Simulation summary

According to r2SCAN meta-GGA, MoPt$_2$ in Immm, No. 71 has an E$_f$ of -0.4 eV/atom.